compound; symmetry; functional; computed least direct gap [eV]
N₅Ta₃; #63; r²SCAN; 1.84